Computed values

r2SCAN+rVV10 predicts that Cs2TlBiF6 (Fm-3m) has a density of 5.76 g/cm³ and a cohesive energy of 3.81 eV/atom.
DFT (r2SCAN) predicts that PbBiO2I (P2_1/m) has a density of 7.65 g/cm³, an energy above competing phases of 31 meV/atom and a cohesive energy of 3.60 eV/atom.
DFT (r2SCAN) gives Ba2B5O9Cl (Cc) a density of 3.76 g/cm³, an energy above competing phases of 21 meV/atom and a cohesive energy of 6.49 eV/atom. Experiment gives Ba2B5O9Cl (Pnn2) a density of 3.75 g/cm³ (Eu-doped).
DFT (r2SCAN) gives SrAl2S4 (Cccm) a density of 2.70 g/cm³, an energy above competing phases of 9 meV/atom and a cohesive energy of 4.66 eV/atom.
DFT (r2SCAN) predicts that LiOsO3 (R-3c) has a density of 8.25 g/cm³, an energy above competing phases of 7 meV/atom and a cohesive energy of 5.15 eV/atom.
DFT (r2SCAN) gives Os9Al7 (Pm-3m) a density of 14.49 g/cm³, an energy above competing phases of 72 meV/atom, a cohesive energy of 6.48 eV/atom and a states at Fermi level of 0.52 per eV per atom.
DFT (r2SCAN) gives ScTiNiB6 (Pmma) a density of 4.60 g/cm³, an energy above competing phases of 29 meV/atom, a cohesive energy of 6.36 eV/atom and a states at Fermi level of 0.36 per eV per atom.
DFT-PBE predicts that CsLiWO4 (F-43m) has a density of 4.11 g/cm³, an energy above competing phases of -48 meV/atom and a cohesive energy of 5.61 eV/atom.
DFT (r2SCAN) predicts that NaCu2O2 (Pnma) has a density of 5.12 g/cm³, an energy above competing phases of -34 meV/atom and a cohesive energy of 3.91 eV/atom.
r2SCAN+rVV10 gives CsNaMn2As2 (P4/nmm) a density of 4.76 g/cm³, an energy above competing phases of 8 meV/atom and a cohesive energy of 3.16 eV/atom.
DFT (r2SCAN) predicts that CeOs2B2 (Fddd) has a density of 12.07 g/cm³, an energy above competing phases of -59 meV/atom, a cohesive energy of 7.05 eV/atom and a states at Fermi level of 0.89 per eV per atom.
DFT (r2SCAN) gives AgFe(SO4)2 (C2/m) a density of 3.86 g/cm³, an energy above competing phases of 0 meV/atom and a cohesive energy of 4.37 eV/atom.
DFT (r2SCAN) predicts that CrFe2GaGe2 (Cmmm) has a density of 6.91 g/cm³, an energy above competing phases of 63 meV/atom, a cohesive energy of 3.92 eV/atom and a states at Fermi level of 0.32 per eV per atom.
r2SCAN+D4 gives AsBr3Cl2 (P6_3/mmc) a density of 3.39 g/cm³ and an energy above competing phases of 139 meV/atom.
DFT (r2SCAN) gives KScSiO4 (I-4) a density of 2.38 g/cm³, an energy above competing phases of 123 meV/atom and a cohesive energy of 6.03 eV/atom.
r2SCAN+rVV10 gives imiterite Ag2HgS2 a density of 7.88 g/cm³, an energy above competing phases of -4 meV/atom and a cohesive energy of 2.81 eV/atom. Experiment gives it a density of 7.85 g/cm³ (imiterite).
DFT (r2SCAN) predicts that TlYF6 (Amm2) has a density of 7.08 g/cm³.
r2SCAN+rVV10 gives NaHgCl3 (I-4m2) a density of 4.03 g/cm³ and a cohesive energy of 2.43 eV/atom.
DFT (r2SCAN) predicts that Y2MgB4O10 (P21/c) has a density of 4.38 g/cm³, an energy above competing phases of 3 meV/atom and a cohesive energy of 6.84 eV/atom.
DFT (r2SCAN) gives Pb3NbS6 (P-31c) a density of 5.71 g/cm³, an energy above competing phases of 120 meV/atom, a cohesive energy of 3.92 eV/atom and a states at Fermi level of 0.57 per eV per atom.
r2SCAN+U predicts that Li2Fe3O5 (P1) has a density of 4.65 g/cm³ and an energy above competing phases of 22 meV/atom.
r2SCAN+rVV10 predicts that NaBO2 (P2_1) has a density of 2.71 g/cm³ and a cohesive energy of 5.71 eV/atom. In experiments on NaBO2 (hexagonal, R-3c), the density is 2.464 g/cm³.
DFT (r2SCAN) gives NaLaMg7As6 (R3) a density of 3.74 g/cm³, an energy above competing phases of 1 meV/atom and a cohesive energy of 3.21 eV/atom.
DFT (r2SCAN) gives KPaF6 (Cmme) a density of 4.75 g/cm³, an energy above competing phases of -35 meV/atom and a cohesive energy of 5.46 eV/atom.